Calculated properties

* WCu5 (P-62m), on the lattice of WRu5: HSE06 mean density of states in a window of roughly ±0.2 eV centred on EF 0.298 states/eV per atom
* MoRuIrO6 (P3m1), -0.5% equibiaxial strain in (0001): GGA-PBEsol mean density of states in a window of roughly ±0.2 eV centred on EF 0.312 states/eV per atom, spin polarization around the Fermi energy -8.18 %, maximum local spin moment 1.245 μ_B, energy difference ΔE with respect to the unstrained lattice 0.831 meV/atom, half-trace of the in-plane stress tensor (compression negative) -2.652 GPa
* Cu3Si2 (R-3m), applied [0001]–[1-100] shear of +1.12%: TM mean density of states in a window of roughly ±0.2 eV centred on EF 0.267 states/eV per atom
* TiAg2In (F-43m), on the lattice of ZrAg2In: GGA-PBEsol mean density of states in a window of roughly ±0.2 eV centred on EF 0.699 states/eV per atom, mean magnitude of the group velocity on the Fermi surface 2.945 10⁵ m/s, intraband plasma frequency ωp (isotropic average) 3.448 eV, direction-averaged ρλ 14.29 10⁻¹⁶ Ω m²
* WC-type HfS (P-6m2), under biaxial strain of +2.4% in the (11-20) plane, other dimensions fixed: MS2 mean density of states in a window of roughly ±0.2 eV centred on EF 0.061 states/eV per atom, energy difference ΔE with respect to the unstrained lattice 21.43 meV/atom, half-trace of the in-plane stress tensor (compression negative) 8.601 GPa
* Pt2SSe3 (Cm): r²SCAN+D3(BJ) mean density of states in a window of roughly ±0.2 eV centred on EF 0.056 states/eV per atom
* Al2CTe (P-4m2): LDA mean density of states in a window of roughly ±0.2 eV centred on EF 0.193 states/eV per atom, mean magnitude of the group velocity on the Fermi surface 4.479 10⁵ m/s
* CaHfSb (P4/nmm): GGA-PBEsol mean density of states in a window of roughly ±0.2 eV centred on EF 0.370 states/eV per atom, Hill-averaged shear modulus GH 37.86 GPa, VRH Young's modulus 95.61 GPa, stiffness matrix element C11 112.3 GPa, stiffness matrix element C12 67.70 GPa, stiffness matrix element C13 32.93 GPa
* LaGa3 (Pmmn): GGA-PBEsol mean density of states in a window of roughly ±0.2 eV centred on EF 0.270 states/eV per atom, Hill-averaged shear modulus GH 31.30 GPa, VRH Young's modulus 81.91 GPa, Poisson's ratio (Voigt–Reuss–Hill average) 0.308, vL (polycrystal) 4.040 km s⁻¹, transverse elastic wave velocity in the polycrystal 2.126 km s⁻¹
* SnC (Imm2), on the lattice of GeC: GGA-PBEsol mean density of states in a window of roughly ±0.2 eV centred on EF 0.151 states/eV per atom
* MgPtNiZn (I-4m2): GGA-PBEsol mean density of states in a window of roughly ±0.2 eV centred on EF 0.305 states/eV per atom, mean magnitude of the group velocity on the Fermi surface 7.904 10⁵ m/s, Hill-averaged shear modulus GH 59.54 GPa, VRH Young's modulus 157.7 GPa, stiffness matrix element C11 204.3 GPa, stiffness matrix element C12 111.9 GPa
* TiNiAgAl (F-43m), 8 GPa: HSE06 mean density of states in a window of roughly ±0.2 eV centred on EF 0.361 states/eV per atom, mean magnitude of the group velocity on the Fermi surface 4.877 10⁵ m/s